DFT results

## low-density amorphous InGaZnO4 (5.53 g/cm³), O atom (bonded to 2 In and 2 Ga; 2.85 Å from the defect) at an O vacancy holding one H (charge +1; as H on metal; the missing O was bonded to 2 In and 1 Zn; nearest metals In at 2.1 Å, In at 2.1 Å, Zn at 2.7 Å, Zn at 3.6 Å and Zn at 3.6 Å)
r2SCAN meta-GGA results
remark: such values missed their lab check; a learned potential made the glass; the sign means little, as η is near 1
NQCC C_Q for ¹⁷O: 2.48 MHz
quadrupolar asymmetry: 1